First-principles data

Q: What does r2SCAN+rVV10 give for an isolated slab with 6 metal-atom layers built from bulk ferroelectric Pca21 ZrO<sub>2</sub> in the (100) orientation (polar axis c, 1×2 cell, bare, doped with 1 N for O and 1 F for O per 51 Å² cell, dopants in the middle layers) (remark: not checked against measurements; the doped film is only metastable)?
A: The d<sub>min</sub>(F–N) is 2.56 Å and the mean bond-vector change far from the dopant atoms is 0.02 Å.